First-principles data

r²SCAN predicts that monoclinic ZrO<sub>2</sub> has a first-neighbor distance r(Zr–O) of 2.05 Å. r2SCAN+rVV10 gives tetragonal LaGdO<sub>2</sub>Br<sub>2</sub> in No. 99 a first-neighbor distance r(Gd–O) of 2.29 Å, a first-neighbor distance r(La–O) of 2.37 Å, a first-neighbor distance r(La–Br) of 3.23 Å and a first-neighbor distance r(Gd–Br) of 3.24 Å.